formula; space group; system; functional; result
Bi2ZnO4; P4_2/mbc, #135; -; r2SCAN+rVV10; average volume per atom 15.8 Å³/atom
Rb10K9In(N3)20; P1; gap: HSE06; the Bethe-Salpeter equation (on r2SCAN's bands); "Eb^BSE (lowest singlet exciton) 2.223 eV; ΔEST 948.3 meV"
Pt2CoGa; I4/mmm, #139; -; r2SCAN meta-GGA; "highest magnetic moment on any atom 2.04 μ_B; volume magnetization μ0M 0.46 T; magnitude of the spin polarization at the Fermi level 6 %; energy gain of the FM state over the most stable alternative spin configuration 95 meV per magnetic atom"
Mo2CuZn2Ga; C2/m; -; r2SCAN meta-GGA; average volume per atom 13.5 Å³/atom
LiZr6BCl12; R-3, #148; -; r2SCAN+rVV10; "ρ_calc 3.74 g/cc; E_hull (compound itself excluded from the hull) 14 meV/atom; cohesive energy (E_coh) 4.97 eV per atom"
BaSrPt; R-3m; -; rev-vdW-DF2; heat of formation -0.66 eV per atom
CuPdO2; Pmna; (111) surface, slab: large; r2SCAN meta-GGA; "E_ads of H2O (r2SCAN) -1.16 eV; E_ads of NH3 (r2SCAN) -1.70 eV; r2SCAN adsorption energy difference (H2O minus NH3) 0.54 eV"
SrMoN2; P6_3/mmc, #194; -; r2SCAN meta-GGA; "shear elastic modulus 138 GPa; E 341 GPa"
ordered W0.5Mo0.5S2; P-6m2, #187; H interstitial; r2SCAN+rVV10, against HSE06's band edges; "EA − EV 0.92 eV; energy separation between the deepest defect level and the nearest band edge 0.47 eV"
Sr3IrO6; P2_1/c, #14; -; r2SCAN+rVV10; "ρ_calc 6.30 g/cc; E_hull (compound itself excluded from the hull) 19 meV/atom; cohesive energy (E_coh) 5.40 eV per atom"
BeAlCrO4; P4122; (110) surface; r2SCAN meta-GGA; E_vac − E_VBM 5.31 eV
Ni3Se8; R-3; -; r2SCAN meta-GGA; "shear elastic modulus 41 GPa; E 100 GPa"
CsY3Bi2Se2; R-3m, #166; -; r2SCAN+rVV10; heat of formation -1.57 eV per atom
HfZrO4; I41/a; (001) surface; r2SCAN meta-GGA; E_surf 1.43 J/m²
Bi2Sc3SbO12; P2/c, #13; (13-1) surface plane; band alignment in G0W0 (on r2SCAN's bands); "G0W0 ionization potential 8.86 eV; E_vac − E_CBM (G0W0, most stable face) 5.67 eV"
Ge5As4; C2/m, #12; -; r2SCAN meta-GGA; net magnetic moment μ 0.00 μ_B/atom